DFT results

crystal	space group	method	result	experimental value
monoclinic vanadium(IV) oxyfluoride	Cc	r2SCAN+U	E_form -2.9 eV/atom	-
triclinic Rb-feldspar (RbAlSi3O8)	-	r2SCAN meta-GGA	crystal density 2.87 g/cm3; ΔE vs. competing phases -10 meV atom⁻¹; atomisation energy per atom 6.21 eV/atom	RbAlSi3O8 (Rb-feldspar, C2/m): density = 2.93 g/cm³